crystal	space group	system	method	largest long-lived d-shell local moment in the paramagnetic state [μB]	max. d-shell μ_inst [μB]	quasiparticle mass enhancement
Ni₂SnSb (nickel tin antimonide)	R3̄m, rhombohedral	on the lattice of Au2SnSb	PBEsol+DMFT	0.079	0.966	1.341